formula  space group  method  remark  result
Sb3SiZr5  P63/mcm, #193  r2SCAN  -  mean net atomic charge of Zr from Bader analysis 1.19 e; mean net atomic charge of Si from Bader analysis -1.38 e; mean net atomic charge of Sb from Bader analysis -1.52 e
O9Ta2Te2  P21/c, #14  r2SCAN  -  computed minimum direct band gap with spin-orbit coupling 3.68 eV
rhombohedral cesium germanium tribromide  R3m, #160  r2SCAN+rVV10  -  C11 29.1 GPa; C12 7.7 GPa; C13 9.5 GPa; C33 20.5 GPa; C44 12.4 GPa; C14 4.2 GPa
RuSn3Y  I4mm, #107  r2SCAN  -  occupation n_4d per Y atom 2.0; barycentre of the filled part of the Y 4d band referenced to the Fermi energy -2.16 eV; occupation n_4d per Ru atom 7.7; barycentre of the filled part of the Ru 4d band referenced to the Fermi energy -2.25 eV; occupation n_5s per Sn atom 1.4; barycentre of the filled part of the Sn 5s band referenced to the Fermi energy -7.56 eV
C16H19BrO3  P-1, #2  r2SCAN+rVV10  -  mean net atomic charge of C from Bader analysis 0.19 e; mean net atomic charge of H from Bader analysis 0.03 e; mean net atomic charge of O from Bader analysis -1.17 e; mean net atomic charge of Br from Bader analysis -0.08 e
Ba2Zn2Ge  C2/m  r2SCAN  metallic, and in good metals electrons carry most of the heat  bulk/shear modulus ratio 1.67; v_l 3.23 km/s; transverse speed of sound 1.87 km/s; v_m 2.07 km/s; T_Debye 196 K; minimum lattice contribution to the thermal conductivity 0.39 W m⁻¹ K⁻¹
C26H24Cd2N6O14  P-1, #2  r2SCAN+rVV10  -  effective mass m_n* for electrons 12° away from [101] 21 m₀
Ga2LaNiZn  Imm2, #44  r2SCAN  -  B_0 90 GPa